Computed values

## an adlayer of P(CH3)3 on Cu(111), 0.9 nm² cell
rev-vdW-DF2 results
work function (1.1 per nm²): 3.71 eV
mean Bader charge per adsorbate (1.1 per nm²): 0.21 e
work function (2.2 per nm²): 3.01 eV
mean Bader charge per adsorbate (2.2 per nm²): 0.14 e
work function (3.3 per nm²): 2.57 eV
mean Bader charge per adsorbate (3.3 per nm²): 0.09 e

## initially bare RuAl(110), after adsorbing 1.0 H per nm², 1.00 nm² cell
rev-vdW-DF2//r²SCAN+rVV10 results
remark: r2SCAN+rVV10 missed its lab check on level shifts; r2SCAN+rVV10's magnetism here may be an artefact
work function: 4.93 eV
change in work function from the unmodified surface: 0.01 eV

## an adlayer of BH on Rh(211), 1.07 nm² cell
rev-vdW-DF2 results
remark: lies above a mixture of thinner and denser layers in rev-vdW-DF2
work function (15.0 per nm²): 5.27 eV
mean Bader charge per adsorbate (15.0 per nm²): 0.16 e

## O-adatom-covered C49-TiSi2(021) (Si-terminated, axes a < c < b), 1.36 nm² cell
rev-vdW-DF2 results
remark: the surface itself rearranges; lies above a mixture of thinner and denser layers in rev-vdW-DF2; may be far too high, as forms that rebuild the surface were set aside
work function (13.3 per nm²): 5.53 eV
mean Bader charge per adsorbate (13.3 per nm²): -1.52 e

## NH/Ru(10-11), 0.93 nm² cell
rev-vdW-DF2 results
work function (13.0 per nm²): 2.88 eV
mean Bader charge per adsorbate (13.0 per nm²): -0.63 e
work function (15.1 per nm²): 3.47 eV
mean Bader charge per adsorbate (15.1 per nm²): -0.54 e

## one Ti atom on free-standing graphene with a Stone-Wales defect, where it lands, in a periodic sheet of 72 atoms
r²SCAN+rVV10 results
work function (on the atom's side): 3.62 eV

## (2×1)-O/Mo(110) with 1/2 ML of O at 3-fold sites, full inhibitor layer of (dimethylamino)trimethylsilane (bound by SiMe3(NMe2) → SiC3H9* + C2H6N*), 1.82 nm² cell, 1.1 molecules per nm²
r²SCAN+rVV10 results
remark: sensitive to the site
work function: 3.79 eV

## AlCo (space group Pm-3m), free-standing 0.8 nm thick (110) film, 4 atomic layers, with 8.9 O atoms/nm² adsorbed in an ordered layer on the top face
RPBE on rescaled PBEsol geometries results
remark: this method missed its lab check on elements' work functions
work function (mean of the top and bottom faces): 5.19 eV

## coherent epitaxial W film on Rh(110), 2 monolayers
r²SCAN+rVV10 results
remark: the slab's magnetism may be an artefact
work function: 4.48 eV
shortest distance from the first layer to substrate Rh: 2.66 Å
Bader charge per atom of the first layer: 0.52 e
magnitude of the top layer's Hirshfeld spin moment per atom: 0.14 μB
top layer's d-band centre relative to the Fermi level: 0.06 eV

## Ta (space group Im-3m), free-standing 0.66 nm thick (100) film, 4 atomic layers
r2SCAN results
remark: this method missed its lab check on elements' work functions
work function: 3.85 eV

## coherent epitaxial Ru film on Zn(0001), 3 monolayers
r²SCAN+rVV10 results
work function: 5.41 eV
shortest distance from the first layer to substrate Zn: 2.68 Å
Bader charge per atom of the first layer: -0.10 e
magnitude of the top layer's Hirshfeld spin moment per atom: 0.00 μB
top layer's d-band centre relative to the Fermi level: -1.71 eV

## coherent epitaxial Zn film on Cu(100), 2 monolayers
r²SCAN+rVV10 results
work function: 4.52 eV
shortest distance from the first layer to substrate Cu: 2.58 Å
Bader charge per atom of the first layer: 0.06 e
magnitude of the top layer's Hirshfeld spin moment per atom: 0.00 μB